Calculated properties

Task: estimate the DFT (PBEsol) result for a neutral Zn vacancy in Y3PdZn3Si2 [P31m] (27-atom cell, from the pure elements).
Answer: defect formation energy 1.80 eV

Task: estimate the HSE06 hybrid DFT result for intermetallic Ti6CuGa2 [P-62m, hexagonal].
Answer: theoretical band gap 0.00 eV

Q: What does TASK give for a nanosheet of CdCl2-type NiO2 (number of layers: 1)?
A: The electron affinity is 6.87 eV.

Task: estimate the DFT-LDA result for intermetallic MgIrZn [Imma, orthorhombic] (remark: doubtful: it includes the strain energy of another functional's geometry).
Answer: ΔEf -0.32 eV/atom

Task: estimate the DFT (PBEsol) result for ZrTa2Fe3 [P4/mmm].
Answer: volume per atom 14.4 Å³/atom

Q: What does SevenNet-0 (machine-learned potential) give for the (010) surface of MgHgS2 [Pmc21] (14.0 Å film)?
A: The γ_surf is 0.17 J/m^2.

Task: estimate the r2SCAN meta-GGA result for Na substituting for Sr (9-fold site) in Sr2BN2F [Pnma] (1 in 16).
Answer: a 9.873 Å, b-axis length 3.886 Å, c-axis length 10.20 Å, mean distance between the dopant and its 9 nearest neighbours 2.779 Å and volumetric strain based on volume per atom -0.418 %

Q: What does r2SCAN meta-GGA give for intermetallic La2Ir [P-3m1, trigonal]?
A: The DOS within ~0.2 eV of EF is 0.730 states/eV per atom and the mean carrier speed at the Fermi energy is 4.177 10⁵ m/s.

Task: estimate the r2SCAN+rVV10 result for Rh substituting for Co in MgIrCoAl [F-43m] (1 in 8).
Answer: substitution energy -1.46 eV

Q: What does HSE12s+SOC give for intermetallic Li2MgIn (110) [Fm-3m, cubic] (7.0 Å thin film) (remark: doubtful: it includes the strain energy of another functional's geometry)?
A: The γ_surf is 0.73 J/m^2.

Task: estimate the r2SCAN+D3(BJ) result for a sheet of Sb4SSeTe4 [Cm] (1 layer).
Answer: theoretical band gap 0.96 eV

Task: estimate the MACE-MPA-0 (machine-learned potential) result for a neutral Ca antisite on the Au site in intermetallic CaAu2In [Fm-3m, cubic] (32-site supercell, all Δμ = 0 relative to the elemental phases).
Answer: defect formation energy 0.34 eV

Task: estimate the DFT (PBEsol) result for Fe2P2O7 [C2/m, monoclinic].
Answer: maximum site-projected spin moment 3.602 μ_B

Q: What does HSE06 hybrid DFT give for scheelite-type HfGeO4?
A: The a is 4.852 Å, the c-axis length is 10.51 Å, the density is 8.460 g/cm³, the mean nearest-neighbour (NN) spacing is 1.828 Å and the shortest interatomic distance is 1.768 Å.
Experiment gives it a = 4.849 Å (scheelite, X-ray diffraction).

Q: What does DFT (PBEsol) give for a (11-20) slab of hafnium zirconium vanadium nitride (Hf2ZrVN4) [R3m, rhombohedral] (4.7 Å thin film)?
A: The γ_surf is 2.83 J/m^2.

Q: What does r2SCAN meta-GGA give for a neutral Ga antisite on the Pt site (site 3 of 3) in intermetallic La2YPt4Ga3 [C222, orthorhombic] (30-site supercell, all Δμ = 0 relative to the elemental phases) (remark: doubtful: it includes the strain energy of another functional's geometry)?
A: The defect formation energy is 1.50 eV.